Calculated properties

wolframite-type zinc molybdate by hybrid DFT (HSE06) → theoretical widest gap near the Fermi level 3.743 eV, theoretical gap between filled and empty levels 3.743 eV; vs lab value: band gap 3.22 eV (wolframite)
InGa7P5As3 in Cm, Ge substituting for Ga (site 6 of 7), 14.3% Ge by r2SCAN+rVV10 → theoretical widest gap near the Fermi level 0.217 eV, theoretical gap between filled and empty levels 0.000 eV